Computed values

[PBEsol ΔSCF on r²SCAN+rVV10 geometries] uncovered (110) face of tantalum, Hf atom (in C6H18HfN3; bonded to 3 N, and to Ta of the surface) of the adsorbed product of the step Hf(NMe2)4 → Hf(NMe2)3* + NMe2*, 0.81 nm⁻² coverage (remark: its lab check passed, but had no case like this; its calibration, in a metal, may not carry over; the product may have lower forms; less sure for a transition metal in a compound): Hf 4f7/2 core-level binding energy (CLBE, Fermi-level reference, aligned to one measured peak) = 14.72 eV
[r²SCAN+rVV10 with HSE06 band edges] 2H-MoTe2 (P6_3/mmc), Ba substituting for Mo (Ba_Mo) (remark: a charge may not be stable): (1+/0) thermodynamic transition level above the valence band edge = 0.11 eV, (1+/0) thermodynamic transition level below the conduction band edge = 1.08 eV
[rev-vdW-DF2] a single Os adatom on bare TiN(100) (remark: the same calculation in r2SCAN+rVV10 missed its lab check on metal adatoms): energy of adsorption from the free atom (negative for stable adsorption) = -4.737 eV
[r²SCAN+rVV10] an O vacancy near the interface of amorphous Al2O3 on monolayer WSe2, 3.2 Å into the amorphous Al2O3 from interface 1, at a site bonded to 4 Al (remark: one site in one model; shallow levels aren't counted; includes a wider rearrangement of the stack; the defect moves or rebonds away from this site; a lower structure may be missing): stable charge q (E_F at the ML WSe2 VBM) = 2 e, q_stable (E_F = E_CBM of monolayer WSe2) = 1 e
[HSE06 hybrid DFT] periclase (MgO), Co substituting for Mg (Co_Mg), total magnetization (μB): 1 for q = +2, 0 for q = +1 (remark: the spin is unsure; such barriers missed their lab check, and real ones can be far lower): classical hole trapping barrier from configuration-coordinate potential energy curves, defect charge +1 before capture = 0.06 eV, Marcus barrier height for hole trapping at the defect with charge +1 = 0.07 eV
[BEEF-vdW on rev-vdW-DF2 geometries] clean Ti(0001) single-crystal surface, ordered monolayer of the thiol C4H10S (R-SH → RS* + ½ H2, R = butyl), molecules packed at 4.49 per nm², 1 to a cell (remark: not checked against measurements; r2SCAN+rVV10's magnetism here may be an artefact): substrate work function before coating = 4.53 eV
[r2SCAN meta-GGA] Ir (Fm-3m), Sb on Ir's site: QTAIM atomic charge q(Sb) = 1.04 e, magnetic moment on the Sb atom = 0 μ_B, nearest Sb–Ir separation = 2.76 Å
[rev-vdW-DF2//r²SCAN+rVV10] (0001) surface of β-Si3N4 covered with NH2 (6.0 nm⁻²) and NH (6.0 nm⁻²), reaction N-H* + N-Mg(C5H5)* → (N)2Mg* + CpH (later ligand exchange; following N-H* + MgCp2 → N-Mg(C5H5)* + CpH; the grafted Mg is bonded to one N and two NH2 of the surface), 1.50 nm² supercell (remark: not checked against measurements): energy of the separated products relative to the initial state = 1.63 eV, energy change to the adsorbed products, before desorption = 1.11 eV, desorption energy of the gaseous byproduct = 0.52 eV